Calculated properties

| formula | space group | system | method | defect formation energy [eV] |
|---|---|---|---|---|
| SrNiGe2 | P2/m | neutral nickel interstitial, 32-atom cell, μi = μi(pure element) | r²SCAN+rVV10 | 1.11 |
| MgCu2 | P6_3/mmc | neutral missing copper atom (site 1 of 2), Cu-rich limit, 36-atom supercell | r²SCAN+rVV10 | 1.05 |